Computed values

α-cristobalite SiO2(101) with 4.9 single silanols per nm², band of the O-H stretch of weakly hydrogen-bonded OH bonded to Si (the higher in wavenumber of 2 such; 2 modes per cell) at the reacting site before the step O-H* + SiH3(NiPr2) → O-SiH3* + HNiPr2, 1.6 nm² cell by PBEsol (remark: such values missed their lab check in r2SCAN+rVV10) => mean harmonic wavenumber weighted by IR intensity 3588 cm-1